DFT results

PBEsol on r2SCAN geometries predicts that Au solute in tetragonal molybdenum disilicide (I4/mmm, #139) (rich limits from the elemental reference phases or the onset of spontaneous vacancy formation, neglecting secondary compound phases) (remark: the same calculation in r2SCAN missed its lab check; may not be converged with the cell's size; this route is in doubt) has an equilibrium activation energy for diffusion by the Mo vacancy mechanism, relative to its most stable site (Mo-rich limit) of 11.67 eV, a Mo-rich equilibrium activation enthalpy of diffusion via V_Si, with its most stable site as the zero of energy of 2.57 eV, a Si-rich equilibrium activation enthalpy of diffusion via V_Mo, with its most stable site as the zero of energy of 7.87 eV and an equilibrium activation energy for diffusion by the Si vacancy mechanism, relative to its most stable site (Si-rich limit) of 4.19 eV.

CCSD(T)//ωB97X-D3(BJ) predicts that dissociative ionization of gaseous MoClI into MoCl + I⁺ + 2 e⁻ by electron impact (remark: not checked against measurements; includes a large, rough spin-orbit shift) has a minimum energy thermochemically required for the reaction at 0 K of 12.88 eV.

PBEsol + defect scattering theory gives substitutional Al (Al_Ru) in hexagonal ruthenium (P6₃/mmc, #194) a Tr(Δρ0)/(3c) (c → 0) of 7.09 μΩ cm per at.%.

PBE0-D3(BJ)//ωB97X-D3(BJ) gives the gas-phase silylation NiCp2 + SiH4 → Ni(SiH3)Cp + CpH (remark: not checked against measurements) an enthalpy of activation at 298 K (triplet pathway, from separated reactants) of 142.1 kJ/mol.

r2SCAN+rVV10 with PBEsol's Born charges and ε∞ gives perovskite SrTiO3 with 2 Hf for Ti in 8 formula units (one quasi-random cell, stress-free, space group Cc, pseudocubic axes a ≤ b ≤ c, single domain at 0 K and fixed strain) (remark: this method missed its lab check; a very soft mode makes the permittivity uncertain along one axis; functionals give different space groups; the cell is polar, so this may be a frozen ferroelectric's response; omits the quantum motion that keeps real SrTiO3 non-polar) a lowest principal static dielectric constant of 49.3, an intermediate principal static relative permittivity of 246 and a maximum principal static relative permittivity of 417.

r2SCAN+rVV10 predicts that the reaction HfCp2Cl2 → Hf(C5H5)2Cl* + Cl* (HfCp2Cl2 = dichlorobis(cyclopentadienyl)hafnium) at a full inhibitor layer of bis(dimethylamino)dimethylsilane (bound by SiMe2(NMe2)2 → SiC4H12N* + C2H6N*; 1.3 per nm²) on clean (110) surface of tungsten (cell footprint 1.48 nm²) (remark: its electronic state is in doubt; the inhibitors move aside, over an unknown barrier) has a qB(reacting W, TS) from Bader charge analysis of 0.05 e, a qB(reacting Hf, TS) from Bader charge analysis of 1.99 e and a qB(reacting Cl, TS) from Bader charge analysis of -0.72 e.

ωB97M-V//ωB97X-D3(BJ) gives the gas-phase dissociative electron attachment e⁻ + GeF4(OMe2) → GeF3(OMe2)⁻ (as loosely held pieces) + F (remark: not checked against measurements) a minimum energy thermochemically required for the reaction at 0 K of 1.55 eV.

r2SCAN-D4/SMD//B3LYP-D4 gives the aqueous cleavage of the Nb-N bond of NbO(OH)2-NHNbO(OH)2 (a cluster model of the oxidised surface of a nitride of Nb) by H2O2 (keeping its O-O bond) (3 further explicit waters, etchant at 1 mol/L, a path on which the metal first binds the new group) (remark: this method missed its lab check; includes the metal's uptake of water; the metal may hold too few waters; forms with a further bridge, which can be much lower, were left out) a G_rel of the reactant complex (RC) at 25 °C, with the infinitely separated reactants set to zero of -58.8 kJ/mol, a ΔG of TS1 for Nb-O bond formation at 25 °C with respect to the separate reactants of -52.8 kJ/mol, a Gibbs energy change at 25 °C from the separated reactants to the first intermediate (bond uncleaved, metal bearing a new group other than water) of -64.3 kJ/mol, a relative Gibbs energy ΔG of INT2 (bond uncleaved, incoming non-water group bound to the metal, 25 °C, separated reactants as zero) of -51.2 kJ/mol and a Gibbs free energy of the product complex relative to the separated reactants at 25 °C of -156.4 kJ/mol.

scalar-relativistic Hartree-Fock gives an isolated system of one neutral silver atom and one neutral lutetium atom (lowest electronic state found, classical scattering, repulsive part of the potential, vs. center-of-mass energy) (remark: not checked against measurements) a momentum-transport cross section for collisions at 100 eV of 5.05 Å², a momentum-transport cross section for collisions at 300 eV of 3.28 Å², a momentum-transport cross section for collisions at 1000 eV of 1.93 Å² and a momentum-transport cross section for collisions at 3000 eV of 1.10 Å².

transition-state theory on CCSD(T)//PBE0-D3(BJ) gives the gas-phase reaction Mg(dmap)2 + H2O → Mg(OH)(dmap) + Hdmap (dmap: 1-dimethylamino-2-propoxo) (remark: not checked against measurements; the saddle lies below the separated products; the reactants first form a complex; the barrier from the reactants' complex may be much higher) a log10 of the reaction frequency per molecule (s⁻¹) in 100 Pa of co-reactant at 200 °C of 1.9, a log10 of the reaction frequency per molecule (s⁻¹) in 100 Pa of co-reactant at 300 °C of 3.4 and a log10 of the reaction frequency per molecule (s⁻¹) in 100 Pa of co-reactant at 400 °C of 4.4.

transition-state theory on r2SCAN+rVV10 gives the reaction C3H4F3S* + H* → CF3C2H4SH at a full inhibitor layer of CF3C2H4SH (bound by CF3C2H4SH + OH* → C3H4SF3* + H2O; 2.7 per nm²) on amorphous Al2O3 with 7.2 OH per nm² (1.11 nm² cell) (remark: this method missed its lab check on layers' densities and losses; one patch of a glass that a learned potential made; the slab has a lower form) an activation energy of the forward reaction from the local Arrhenius slope at 250 °C of 0.14 eV, a log10 of the forward pre-exponential factor (in s⁻¹) at 250 °C of 13.0, a decadic logarithm of the rate constant for the forward step in s⁻¹ at 250 °C of 11.6, an EA (Arrhenius) for volatile product desorption at 250 °C of 0.84 eV, a log10 A (s⁻¹) for desorption of the gaseous product at 250 °C of 18.5 and a log10(k_des/s⁻¹) of the gaseous product at 250 °C of 10.4.

PBEsol on r2SCAN+rVV10 geometries gives an unsupported 2-cation-layer (111) slab cleaved from ferroelectric o-ZrO₂ (Pca21) (polar along c, each face carrying 4 H₂O per 46 Å² surface cell) (remark: not checked against measurements; includes the effect of the field from its faces' net charge) a surface excess energy per unit area relative to the parent crystal and gaseous H₂O at 0 K, averaged over both sides of -0.358 J m⁻² and a ΔE vs. bulk m-phase (P21/c) and free H₂O at 0 K of -203.3 meV per cation.

r2SCAN+rVV10 with PBEsol's Born charges and ε∞ predicts that perovskite SrTiO3 ((110) film at +3% biaxial strain, space group Cc, pseudocubic axes a ≤ b, single domain at 0 K and fixed strain) (remark: this method missed its lab check; the cell is polar, so this may be a frozen ferroelectric's response; omits the quantum motion that keeps real SrTiO3 non-polar) has an average static dielectric constant of 82.7, a static εr perpendicular to the film surface of 79.6, a static κ along the a axis of 94.4, a b-axis static k value of 94.4 and a c-axis static dielectric constant of 59.5.

DFT (r2SCAN) predicts that Cu substituting for Ni at the (110) twin boundary in MnP-type NiSi (substituting for Ni 2.7 Å from the boundary plane, one solute atom per 0.68 nm²) (remark: not checked against measurements) has a bulk-to-segregation-site energy difference for the solute, substitutional in bulk NiSi as reference (negative = exothermic segregation) of -0.06 eV.

r2SCAN-D4//ωB97X-D3(BJ) predicts that the gas-phase dissociative ionization e⁻ + GaMeF → GaF⁺ + CH3 + 2 e⁻ (remark: not checked against measurements) has a minimum energy thermochemically required for the reaction at 0 K of 11.23 eV.

optB88-vdW//rev-vdW-DF2 gives TiCl on the γ-TiAl(110) surface terminated by Al (remark: the same calculation in rev-vdW-DF2 missed its lab check) an E_f [reference phases: Ti(s), HCl(g), H₂(g)] of -1.74 eV.